Calculated properties

| crystal | symmetry | case | functional | result |
|---|---|---|---|---|
| Al2BP2As | No. 119 | -1% [100] uniaxial strain | PET-OMat-S (machine-learned potential) | strain energy E_s 0.801 meV/atom; axial stress under uniaxial loading (tensile positive) -1.433 GPa |
| BeTe | F-43m | +1.12% shear strain between [110] and [001] | PET-OMAD-S (machine-learned potential) | strain energy E_s 0.397 meV/atom; shear stress 0.530 GPa |
| layered LiCoO2 | - | +2.4% [1-100] uniaxial strain | r²SCAN | strain energy E_s 4.993 meV/atom; axial stress under uniaxial loading (tensile positive) 8.369 GPa |
| In3Al2P2As3 | No. 44 | strained +4.5% in shear between [100] and [001] | BLYP | strain energy E_s 6.947 meV/atom; shear stress 1.798 GPa |
| W2Mo2S7Se | No. 156 | biaxial ε_∥ = -1.5%, (0001) plane | PET-OMAD-S+D3(BJ) (machine-learned potential) | strain energy E_s 7.313 meV/atom; average in-plane normal stress (+ tensile, − compressive) -4.816 GPa |
| AlBNP | No. 156 | ε = -3% along [1-100], all other strain components zero | GGA-PBEsol | strain energy E_s 12.52 meV/atom; axial stress under uniaxial loading (tensile positive) -11.75 GPa |
| Be4Se3O | No. 215 | -2% [110] uniaxial strain | r²SCAN | strain energy E_s 3.281 meV/atom; axial stress under uniaxial loading (tensile positive) -3.793 GPa |
| HgTe | No. 216 | biaxial ε_∥ = +1%, (110) plane | Stillinger-Weber (force field) | strain energy E_s 1.326 meV/atom; average in-plane normal stress (+ tensile, − compressive) 0.628 GPa |
| ThTlInF6 | P-6 | +3% biaxial strain in the (0001) plane | GGA-PBEsol | strain energy E_s 8.529 meV/atom; average in-plane normal stress (+ tensile, − compressive) 2.543 GPa |
| Sc2S2Te | Immm | +4.5% biaxial strain in the (100) plane | r²SCAN | strain energy E_s 34.91 meV/atom; average in-plane normal stress (+ tensile, − compressive) 4.606 GPa |
| Ga2Al2BAs5 | R3m | +1.5% biaxial strain in the (10-10) plane | r²SCAN | strain energy E_s 4.966 meV/atom; average in-plane normal stress (+ tensile, − compressive) 2.471 GPa |
| InAlSb2 | No. 156 | -2.25% (0001) biaxial strain, out-of-plane dimension fixed | GGA-PBEsol | strain energy E_s 12.41 meV/atom; average in-plane normal stress (+ tensile, − compressive) -2.904 GPa |